hybrid DFT (HSE06) run on InP (indium phosphide), arsenic on the indium site (As_In), charge +1, spin 1/2, about Td symmetry, nucleus: In with 4 P at 2.55 to 2.56 Å, 6.47 Å from the atom with the most spin, mean of 12 alike (remark: the isotropic part lacks core polarization) finished: indium-115 isotropic HFC constant = -2.53 MHz, axial hyperfine parameter b for indium-115 (with A∥ = a + 2b) = -0.16 MHz
hybrid DFT (HSE06) run on c-indium oxide, mercury on the indium site (Hg_In), charge 0, spin 1/2, on the In site with 6 O at a mean 2.19 Å, about C2 symmetry, nucleus: In with 6 O at 2.16 to 2.19 Å, 2.19 Å from the atom with the most spin, mean of 2 alike (remark: the isotropic part lacks core polarization) finished: indium-115 isotropic HFC constant = -43.1 MHz, axial hyperfine parameter b for indium-115 (with A∥ = a + 2b) = 1.45 MHz